Within r²SCAN, the (010) AlGa₂Fe₆ surface [C2/m, #12] is found to have a specific surface energy of 1.7 J m⁻².
Within a learned potential, harmonic, on a structure that the potential relaxed and DFT didn't, InCo₂Zr₂ [P4/mbm, #127] is found to have a lowest Γ-point optical phonon frequency from a machine-learned potential (negative if imaginary) of 100 1/cm, a highest zone-centre mode wavenumber from an ML force field neglecting LO/TO splitting of 219 1/cm, a MLIP-predicted frequency of the softest cell-doubling mode (negative for an unstable mode) of 62 1/cm, an imaginary soft-mode frequency from an ML potential (most negative value, 0 if none) of 0 1/cm, a highest phonon frequency from a machine-learned interatomic potential of 237 1/cm and an average vibrational frequency calculated with a machine-learned force field of 146 1/cm.
Within r²SCAN, the (041) Cu₅BaAs₃ surface [Cmcm, #63] is found to have a specific surface energy of 0.8 J m⁻².
Within HSE06+D3, ZnBe2Te3 [Imm2] is found to have an E_form of -0.5 eV per atom.
Within r²SCAN, NiTiP [Pnma, #62] is found to have a modulus of rigidity of 106 GPa and a Young's modulus of 271 GPa.
Within G₀W₀@r²SCAN, In₄BaTe₇ [Pmn2₁, #31] is found to have a calculated difference between the direct and fundamental G0W0 band gaps without excitonic effects of 0.00 eV.
Within HSE, LaSiTe₃ [R3̄, #148] is found to have a calculated band gap E_g of 1.7 eV.
Within GGA-PBEsol, the (10-11) surface of GdZnAlGe2 [P3m1] is found to have a specific surface energy of 0.8 J m⁻².
Within r²SCAN, the (101̄2) AlMg₂Sm₃ surface [P3̄m1, #164] is found to have a specific surface energy of 1.0 J m⁻².
The (0001) surface of K2Al2Sb2O7 [P-3m1] was studied in r²SCAN, where its E_vac − E_VBM equals 4.9 eV.
the (311) η-carbide Cr₃Nb₃C surface (spin-unpolarized) was studied in r²SCAN, where its specific surface energy equals 3.2 J m⁻².
Within r²SCAN, InSiSe₃ [P3̄1m, #162] is found to have a modulus of rigidity of 14 GPa and a Young's modulus of 35 GPa.
kyawthuite (bismuth antimonate) was studied in HSE, where its calculated smallest valence-to-conduction band separation at the same k-point equals 4.41 eV.
the (211) sulvanite-type copper vanadium telluride surface was studied in r²SCAN+rVV10 (remark: may be polar), where its specific surface energy equals 0.7 J m⁻².
Within r²SCAN, Cu2In2Se3S [C2] is found to have an E_form of -0.6 eV per atom.
Within BEEF-vdW, ZnTi₃C₂ MAX phase (compare: mixture) is found to have a formation energy calculated with the BEEF-vdW functional of -0.660 eV per atom, a formation energy uncertainty from the BEEF-vdW ensemble of 0.137 eV per atom, an ensemble error estimate for the energy with respect to the mixture of competing phases of 18 meV/atom and a proportion of ensemble members predicting it to be more stable than the competing-phase mixture of 36 %.